Simulation summary

- ScZnRhO4 (Imma), under biaxial strain of +1.5% in the (100) plane: MACE-MPA-0 (machine-learned potential) strain energy per atom 3.596 meV per atom, mean biaxial stress (tension positive) 3.245 GPa
- NaAgCdGeSe4 (I-4): PET-MAD-S 1.6 (machine-learned potential) frequency of the lowest Γ-point optical mode (negative values denote imaginary frequencies) 30.82 cm⁻¹